| compound | system | functional | remark | result |
|---|---|---|---|---|
| periodic stack of TiO₂ and ZrO₂ (100) layers sharing one rutile lattice | 1 and 3 cation planes in turn, stress-free, space group P2, the ideal rutile cell's axes, single domain at 0 K and fixed strain | r²SCAN+rVV10 with PBEsol's Born charges and ε∞ | this method missed its lab check; the cell is polar, so this may be a frozen ferroelectric's response; undoped rutile TiO2 comes out much too soft | mean static dielectric constant ε_0 34.9; out-of-plane static dielectric constant 36.6; static ε_r (E ∥ a) 36.6; b-axis static dielectric constant 37.6; static permittivity ε_c 30.5 |
| SrTiO₃ crystallized in a perovskite lattice | (110) film at +2% biaxial strain, space group Cc, pseudocubic axes a ≤ b, single domain at 0 K and fixed strain | LDA | the same calculation in r2SCAN+rVV10 missed its lab check; a very soft mode makes the permittivity uncertain normal to the film; the cell is polar, so this may be a frozen ferroelectric's response; its symmetry isn't settled; omits the quantum motion that keeps real SrTiO3 non-polar | mean static dielectric constant ε_0 200; lower bound on the static permittivity normal to the film 170; static ε_r (E ∥ a) 242; b-axis static dielectric constant 242; static permittivity ε_c 116 |
| P42/nmc Hf₀.₅Zr₀.₅O₂ containing 3.12% uncompensated V_O per O site | in-plane lattice fixed to the polar phase's (001) plane at 0% biaxial strain, most stable orientation of this phase, one Hf₁₆Zr₁₆O₆₂ special quasirandom structure | r²SCAN | the same calculation in r2SCAN+rVV10 missed its lab check | average low-frequency dielectric constant at constant strain 81.3; static permittivity normal to the film at fixed strain, with its fourfold axis in the film's plane 115.7; lowest principal low-frequency permittivity at constant strain, electronic plus ionic 17.9; second-largest principal static permittivity at constant strain 110.2; largest principal static dielectric constant at fixed strain 115.8 |
| tetragonal (P42/nmc) ZrO2 with Ce on 12.5% of the cation sites | clamped to the polar phase's (001) plane at 0% biaxial strain, in its own lowest orientation, one quasi-random Zr28Ce4O64 cell | r²SCAN | the same calculation in r2SCAN+rVV10 missed its lab check | average low-frequency dielectric constant at constant strain 59.3; static permittivity normal to the film at fixed strain, with its fourfold axis in the film's plane 78.1; lowest principal low-frequency permittivity at constant strain, electronic plus ionic 20.1; second-largest principal static permittivity at constant strain 76.9; largest principal static dielectric constant at fixed strain 80.8 |
| ZrO₂ in the tetragonal P42/nmc phase with 6.25% silicon substitution on the cation sublattice | in-plane lattice fixed to the polar phase's (111) plane at 0% biaxial strain, most stable orientation of this phase, one Zr₃₀Si₂O₆₄ special quasirandom structure | PBEsol | the same calculation in r2SCAN+rVV10 missed its lab check; functionals disagree widely | average low-frequency dielectric constant at constant strain 53.3; zero-frequency out-of-plane permittivity, strain-clamped, with the fourfold axis roughly 55° from the film normal 37.8; lowest principal low-frequency permittivity at constant strain, electronic plus ionic 20.8; second-largest principal static permittivity at constant strain 45.4; largest principal static dielectric constant at fixed strain 93.8 |
| tetragonal (P42/nmc) ZrO₂ co-doped with 3.12 at.% Sr and 3.12 at.% Mo (cation basis) | cell and ions relaxed to zero stress, single Zr₃₀SrMoO₆₄ SQS cell | r²SCAN | the same calculation in r2SCAN+rVV10 missed its lab check | average low-frequency dielectric constant at constant strain 45.4; lowest principal low-frequency permittivity at constant strain, electronic plus ionic 20.3; second-largest principal static permittivity at constant strain 53.6; largest principal static dielectric constant at fixed strain 62.2 |
| Co-doped tetragonal (P42/nmc) Hf₀.₅Zr₀.₅O₂ with Co on 3.12% of cation sites and compensating vacancies on 1.56% of O sites | cell and ions relaxed to zero stress, single Zr₁₆Hf₁₅CoO₆₃ SQS cell | r²SCAN | the same calculation in r2SCAN+rVV10 missed its lab check; the cell is held, and may deform if free | average low-frequency dielectric constant at constant strain 70.0; lowest principal low-frequency permittivity at constant strain, electronic plus ionic 19.2; second-largest principal static permittivity at constant strain 90.4; largest principal static dielectric constant at fixed strain 100.6 |
| polar Pca2₁ Hf₀.₅Zr₀.₅O₂ containing Sc on 6.25% of cation sites together with compensating O-site vacancies on 1.56% of O sites | (001) epitaxial film, +3% biaxial strain, alloy modeled by one Hf₁₅Zr₁₅Sc₂O₆₃ SQS | r²SCAN | not checked against measurements | average low-frequency dielectric constant at constant strain 27.8; film k value (static, out-of-plane, fixed strain) 29.1; mean electronic dielectric constant 4.79; static dielectric constant for E ∥ a (long axis), clamped cell 21.5; ε_b at fixed strain (static) 32.8; static k value along the polar c axis at fixed strain 29.1 |
| polar orthorhombic (Pca21) HfO2 with Sc on 6.25% of the cation sites and compensating vacancies on 1.56% of the O sites | (001) film at +1% biaxial strain, one quasi-random Hf30Sc2O63 cell | r²SCAN | not checked against measurements | average low-frequency dielectric constant at constant strain 22.5; film k value (static, out-of-plane, fixed strain) 23.2; mean electronic dielectric constant 4.66; static dielectric constant for E ∥ a (long axis), clamped cell 19.7; ε_b at fixed strain (static) 24.6; static k value along the polar c axis at fixed strain 23.2 |
| monoclinic (P21/c) ZrO2 with La on 6.25% of the cation sites and H on 3.12% of the anion sites | stress-free, one quasi-random Zr30La2O62H2 cell | LDA | - | average low-frequency dielectric constant at constant strain 20.0; lowest principal low-frequency permittivity at constant strain, electronic plus ionic 16.6; second-largest principal static permittivity at constant strain 20.9; largest principal static dielectric constant at fixed strain 22.7 |
| tetragonal (P42/nmc) HfO2 with Al on 12.5% of the cation sites and compensating vacancies on 3.12% of the O sites, with the dopants filling adjacent cation planes in turn, normal to the polar phase's a axis | Hf₂₈Al₄O₆₂ supercell, zero stress | r²SCAN+rVV10 | this method missed its lab check; the tetragonal cell is distorted, and is tetragonal only on average; the cell is held, and may deform if free | average low-frequency dielectric constant at constant strain 28.1; lowest principal low-frequency permittivity at constant strain, electronic plus ionic 18.5; second-largest principal static permittivity at constant strain 30.1; largest principal static dielectric constant at fixed strain 35.8 |
| TiO₂ (anatase, 8 f.u. cell, 5 Hf in place of Ti) | SG P2, 1 SQS cell, unstressed, ideal-anatase axes a ≤ b, 1 domain, 0 K, const. strain | PBEsol | the same calculation in r2SCAN+rVV10 missed its lab check | mean static dielectric constant ε_0 21.9; static ε_r (E ∥ a) 24.2; b-axis static dielectric constant 24.2; static permittivity ε_c 17.3 |